Mg4Te3O in P-43m was studied in rVV10, where its G_VRH equals 15.26 GPa, its aggregate Young's modulus Y (VRH) equals 41.19 GPa, its stiffness matrix element C11 equals 61.07 GPa, its stiffness matrix element C12 equals 37.96 GPa, its stiffness matrix element C44 equals 18.38 GPa and its polycrystalline Poisson's ratio ν (Hill average) equals 0.350.
AuRuZrMg in P4mm was studied in PET-OMat-S (machine-learned potential), where its G_VRH equals 44.27 GPa, its aggregate Young's modulus Y (VRH) equals 117.6 GPa, its stiffness matrix element C11 equals 172.6 GPa, its stiffness matrix element C12 equals 93.23 GPa, its stiffness matrix element C13 equals 95.67 GPa and its stiffness matrix element C33 equals 126.8 GPa.
NbHf3CN2 in I4mm was studied in MACE-MPA-0 (machine-learned potential), where its G_VRH equals 127.6 GPa, its aggregate Young's modulus Y (VRH) equals 324.5 GPa, its stiffness matrix element C11 equals 444.2 GPa, its stiffness matrix element C12 equals 149.8 GPa, its stiffness matrix element C13 equals 139.8 GPa and its stiffness matrix element C33 equals 387.1 GPa.
Within PET-OMAD-S (machine-learned potential), Be3ZnCd2S4Se2 in P1 is found to have a G_VRH of 33.96 GPa, an aggregate Young's modulus Y (VRH) of 88.22 GPa, an ω_max(Γ) of the simulation cell of 560.4 1/cm, a mixing enthalpy with respect to Cmc21 Be2CdS2Se and Cmc21 Zn2CdS2Se of 5.576 meV/atom, a polycrystalline Poisson's ratio ν (Hill average) of 0.299 and an isotropic aggregate VP of 5.165 km/s.
Ca3FeCu2O6 in C2/m was studied in PET-OMat-S (machine-learned potential), where its G_VRH equals 60.60 GPa, its aggregate Young's modulus Y (VRH) equals 154.1 GPa, its ω_max(Γ) of the simulation cell equals 581.0 1/cm, its mixing enthalpy with respect to P4/mmm CaCuO2 and P4/mmm CaFeO2 equals -2.497 meV/atom, its polycrystalline Poisson's ratio ν (Hill average) equals 0.271 and its isotropic aggregate VP equals 6.529 km/s.
Within MACE-MPA-0 (machine-learned potential), Al2Ag2S3Te in C2 is found to have a G_VRH of 16.10 GPa, an aggregate Young's modulus Y (VRH) of 43.45 GPa, a polycrystalline Poisson's ratio ν (Hill average) of 0.349, an isotropic aggregate VP of 4.035 km/s, an aggregate shear-wave velocity VS of 1.942 km/s and a Debye temperature from elastic constants of 225.4 K.
Ti5HfSb2 in P-4m2 was studied in DFT-PBEsol, where its G_VRH equals 29.41 GPa, its aggregate Young's modulus Y (VRH) equals 81.91 GPa, its stiffness matrix element C11 equals 234.3 GPa, its stiffness matrix element C12 equals 73.61 GPa, its stiffness matrix element C13 equals 80.37 GPa and its stiffness matrix element C33 equals 209.2 GPa.
Within PET-OMat-S (machine-learned potential), AlZnCa4 in P4/mmm is found to have a G_VRH of 17.98 GPa, an aggregate Young's modulus Y (VRH) of 43.37 GPa, a stiffness matrix element C11 of 48.08 GPa, a stiffness matrix element C12 of 11.09 GPa, a stiffness matrix element C13 of 17.09 GPa and a stiffness matrix element C33 of 35.60 GPa.
AlGaAsSb in P3m1 was studied in PET-OMAD-S (machine-learned potential), where its G_VRH equals 29.86 GPa, its aggregate Young's modulus Y (VRH) equals 75.96 GPa, its stiffness matrix element C11 equals 97.20 GPa, its stiffness matrix element C12 equals 38.43 GPa, its stiffness matrix element C13 equals 28.11 GPa and its stiffness matrix element C33 equals 115.9 GPa.
Within SOGGA, Zn4Hg2SeTe5 in P3m1 is found to have a G_VRH of 19.18 GPa, an aggregate Young's modulus Y (VRH) of 50.98 GPa, a stiffness matrix element C11 of 75.54 GPa, a stiffness matrix element C12 of 39.17 GPa, a stiffness matrix element C13 of 31.05 GPa and a stiffness matrix element C33 of 95.12 GPa.
Ba2MgAl2As4 in C2/m was studied in DFT-PBEsol, where its G_VRH equals 27.87 GPa, its aggregate Young's modulus Y (VRH) equals 70.19 GPa, its polycrystalline Poisson's ratio ν (Hill average) equals 0.259, its isotropic aggregate VP equals 4.213 km/s and its aggregate shear-wave velocity VS equals 2.402 km/s.
AgMo4 in I4/m was studied in EAM (force field), where its G_VRH equals 98.92 GPa, its aggregate Young's modulus Y (VRH) equals 253.2 GPa, its stiffness matrix element C11 equals 315.6 GPa, its stiffness matrix element C12 equals 119.1 GPa, its stiffness matrix element C13 equals 128.3 GPa and its stiffness matrix element C33 equals 343.1 GPa.
Within DFT-PBEsol, Zn2Ag4Si2Se3S5 in P1 is found to have a G_VRH of 20.52 GPa, an aggregate Young's modulus Y (VRH) of 55.83 GPa, an ω_max(Γ) of the simulation cell of 497.5 1/cm, a mixing enthalpy with respect to Pc Ag2ZnSiS4 and Pc Ag2ZnSiSe4 of 0.174 meV/atom, a polycrystalline Poisson's ratio ν (Hill average) of 0.360 and an isotropic aggregate VP of 4.366 km/s.
Within PET-OMAD-S (machine-learned potential), V2GaInO8 in C2/m is found to have a G_VRH of 48.81 GPa, an aggregate Young's modulus Y (VRH) of 123.8 GPa, an ω_max(Γ) of the simulation cell of 933.1 1/cm, a mixing enthalpy with respect to Cmcm InVO4 and Cmcm GaVO4 of 0.852 meV/atom, a polycrystalline Poisson's ratio ν (Hill average) of 0.268 and an isotropic aggregate VP of 5.803 km/s.
CuSrBr4 in I4/mcm was studied in SevenNet-l3i5 (machine-learned potential), where its G_VRH equals 5.28 GPa, its aggregate Young's modulus Y (VRH) equals 14.91 GPa, its stiffness matrix element C11 equals 40.20 GPa, its stiffness matrix element C12 equals 22.04 GPa, its stiffness matrix element C13 equals 20.73 GPa and its stiffness matrix element C33 equals 48.52 GPa.
Within MACE-MPA-0 (machine-learned potential), CuK4CsO2Se in P4/mmm is found to have a G_VRH of 8.48 GPa, an aggregate Young's modulus Y (VRH) of 22.32 GPa, a stiffness matrix element C11 of 36.46 GPa, a stiffness matrix element C12 of 9.05 GPa, a stiffness matrix element C13 of 9.63 GPa and a stiffness matrix element C33 of 55.57 GPa.